First-principles data

Within MVS, Ga substituting for Sn in a sheet of ZrSnSe4 (16.7% Ga) is found to have a density of electronic states g(E) within roughly 0.4 eV on either side of the Fermi level of 0.323 states/eV per atom.
Fluorine substituting for carbon (site 3 of 3) in rhombohedral Ta4Cr3C7 (space group No. 146) (14.3% F) was studied in optB86b-vdW, where its density of electronic states g(E) within roughly 0.4 eV on either side of the Fermi level equals 0.505 states/eV per atom, its spin polarization around the Fermi energy equals 20.03 %, its total spin moment ms of the cell equals 4.81 Bohr magnetons and its maximum local spin moment equals 1.685 Bohr magnetons.
Within r²SCAN, magnesium substituting for germanium in A15 Mo3Ge (1 in 8) is found to have a density of electronic states g(E) within roughly 0.4 eV on either side of the Fermi level of 0.480 states/eV per atom.
Zr3Se (space group I-4) was studied in LDA, where its density of electronic states g(E) within roughly 0.4 eV on either side of the Fermi level equals 0.839 states/eV per atom.